{"compound": "Ba2BiLi2Sb", "space_group": "#187", "system": "(11-20) face, 9.8 Å thick film", "method": "PBEsol", "electron affinity [eV]": 2.50}
{"compound": "NiY2Zn", "space_group": "#225", "system": "(110) face, 4.8 Å thick film", "method": "r2SCAN", "work function [eV]": 3.19}